Calculated properties

| Formula | Symmetry | System | Functional | Calculated band gap [eV] | experimental value |
|---|---|---|---|---|---|
| SnNa2Cl6 | Fm-3m, #225 | - | r2SCAN0 | 4.63 | - |
| Ru2CaBaO6 | I-42m, #121 | - | optB88-vdW | 0.00 | - |
| AlIn3Cu4O8 | C2/m, #12 | (001) biaxial strain, ε = +0.75% | DFT (PBEsol) | 0.48 | - |
| ordered Ge0.5Sn0.5O2 | Cmmm, #65 | - | DFT-LDA | 0.88 | - |
| K2Sb2ZrS6 | P-3, #147 | - | HSEsol | 2.21 | - |
| HfZrSe4 | - | sheet, +2% biaxial strain in its plane | rSCAN | 0.95 | - |
| TiSeTe | - | atomically thin sheet, constrained to the MoSeTe lattice | DFT (r2SCAN) | 0.00 | - |
| ZrPbO3 | Amm2, #38 | +1% biaxial strain in (010), no Poisson relaxation | DFT (PBEsol) | 2.60 | - |
| AlFeMnAs | P2_1, #4 | +2% [100] uniaxial strain, lateral dimensions fixed | LAK | 0.00 | - |
| InN | - | - | HSEsol | 0.67 | band gap 0.67 eV |
| AlGa2ScO6 | R-3, #148 | R-3 ordered phase, 100% dissimilar pairs | DFT (PBEsol) | 3.52 | - |
| Ni2Co2Ti3Si5 | Pmm2, #25 | (001) biaxial strain, ε = +1% | DFT (PBEsol) | 0.00 | - |